First-principles data

When a Zn atom (bonded to 4 O; 3.15 Å from the defect) at interstitial H (charge +1; as a hydroxyl; nearest metals In at 2.7 Å, Zn at 2.8 Å, In at 2.8 Å, In at 3.1 Å and In at 3.1 Å) in a-InGaZnO4 model prepared by cooling at 270 K/ps is calculated with LAK on r2SCAN geometries (remark: such values missed their lab check; a learned potential made the glass; includes a lasting rearrangement of the glass), the ⁶⁷Zn C_Q is 16.9 MHz.